DFT results

Formula; System; Functional; Remark; Result
polar Pca2₁ Hf0.5Zr0.5O2 containing B on 6.25% of cation sites together with compensating O-site vacancies on 1.56% of O sites; stress-free, single Hf15Zr15B2O63 special quasirandom structure, lowest-barrier path found without constraints for polarization reversal in 32 formula units; r2SCAN; not checked against measurements; switching barrier 67.0 meV per formula unit
wurtzite Al0.83Sc0.17N alloyed with Gd at 8.33% of the cation sites; stress-free, single Al36Sc8Gd4N48 special quasirandom structure, lowest-barrier path found without constraints for polarization reversal in 48 formula units; HSE06 on r²SCAN+rVV10 geometries; not checked against measurements; switching barrier 59.1 meV per formula unit
wurtzite GaN with Y on 16.7% of the cation sites; stress-free, one quasi-random Ga40Y8N48 cell, lowest unconstrained path found for polarization reversal in 48 formula units; LDA; not checked against measurements; switching barrier 90.8 meV per formula unit
Ca/V co-substituted wurtzite AlN with cation-site fractions of 8.33% Ca and 4.17% V; 0 GPa, one Al42Ca4V2N48 quasirandom supercell, spatially uniform +P to −P switching through P6_3/mmc; PBEsol; not checked against measurements; "switching barrier 152.2 meV per formula unit; energy of the reversed state relative to the start, with the dopants left in place 3.4 meV per formula unit; spontaneous polarization (half the charge switched along c) 125.7 μC/cm²"
wurtzite GaN alloyed with Lu at 41.7% of the cation sites; stress-free, single Ga28Lu20N48 special quasirandom structure, lowest-barrier path found without constraints for polarization reversal in 48 formula units; r²SCAN+rVV10; not checked against measurements; switching barrier 68.1 meV per formula unit
Ce-doped o-ZrO2 (Pca2₁) at 12.5% of the cation sites, with the dopants layered in successive adjacent cation planes perpendicular to a; Zr28Ce4O64 cell at zero stress, coherent polarization reversal along the Pbcm pathway, O ions moving across the cation planes; r2SCAN; not checked against measurements; "switching barrier 136.6 meV per formula unit; energy of the reversed state relative to the start, with the dopants left in place 0.0 meV per formula unit; spontaneous polarization (half the charge switched along c) 69.8 μC/cm²"
polar orthorhombic (Pca21) HfO2 with Al on 6.25% of the cation sites, compensating vacancies on 1.56% of the O sites and uncompensated vacancies on 1.56% of the O sites; stress-free, one quasi-random Hf30Al2O62 cell, lowest unconstrained path found for polarization reversal in 32 formula units; r2SCAN; "not checked against measurements; the saddle is unconfirmed; a path that begins at a vacancy wasn't tried"; switching barrier 59.6 meV per formula unit
wurtzite ZnO doped with Ti (2.08% of cation sites), charge-compensated by cation vacancies (2.08% of cation sites); 0 GPa, one Zn46TiO48 quasirandom supercell, spatially uniform +P to −P switching through P6_3/mmc; r²SCAN+rVV10; not checked against measurements; "switching barrier 88.2 meV per formula unit; energy of the reversed state relative to the start, with the dopants left in place 0.0 meV per formula unit; spontaneous polarization (half the charge switched along c) 84.8 μC/cm²"